First-principles data

r2SCAN+U predicts that LaCrSbO6 (Cc) has a computed Eg^dir of 1.20 eV and a computed band gap including spin-orbit coupling of 1.13 eV.
r2SCAN+rVV10 gives PdSe2 (palladium diselenide) (P21/c) a computed Eg^dir of 0.69 eV.
In experiments on AgAsSe2 (rocksalt (B1), Fm-3m), the band gap is 0.9 eV. DFT-r2SCAN predicts that AgAsSe2 (R-3m) has a computed Eg^dir of 0.94 eV.
r2SCAN+rVV10 predicts that MgHg2Cd2Te5 (I-4m2) has a computed Eg^dir of 0.66 eV and a computed band gap including spin-orbit coupling of 0.43 eV.
DFT-r2SCAN gives CaMgO2 (calcium magnesium oxide) (Pmmn) a computed Eg^dir of 5.08 eV.
r2SCAN+U gives Li2BaMnV2O8 (P-3) a computed Eg^dir of 2.71 eV.
Experimentally, CdS (P63mc) has a band gap of 2.4 eV (bulk). r2SCAN+rVV10 gives CdS (cadmium sulfide) (R3m) a computed Eg^dir of 1.57 eV.
r2SCAN+rVV10 predicts that AgInTeS (I212121) has a computed Eg^dir of 0.72 eV and a computed band gap including spin-orbit coupling of 0.60 eV.
r2SCAN+rVV10 gives Pd2CrO6 (P-1) a computed Eg^dir of 0.38 eV.
DFT-r2SCAN predicts that MgInAlS4 (I-4) has a computed Eg^dir of 3.17 eV.
DFT-r2SCAN gives Sr3TbRhO6 (R-3c) (remark: 4f levels left out) a computed Eg^dir of 2.64 eV.
DFT-r2SCAN predicts that Sr5Ag2O8 (I4/mmm) has a computed Eg^dir of 1.19 eV.
DFT-r2SCAN gives Zn2MoO4(SeO3) (P21) a computed Eg^dir of 4.16 eV.
DFT-r2SCAN gives Nd2O2S (neodymium oxysulfide) (P-3m1) (remark: 4f levels left out) a computed Eg^dir of 3.86 eV.
DFT-r2SCAN gives NdBi2O4Br (P4/mmm) (remark: 4f levels left out) a computed Eg^dir of 2.17 eV, a computed band gap including spin-orbit coupling of 1.49 eV and a computed minimum direct band gap with spin-orbit coupling of 2.03 eV.
DFT-r2SCAN predicts that K3Sm(PO4)2 (P21/m) (remark: 4f levels left out) has a computed Eg^dir of 5.81 eV.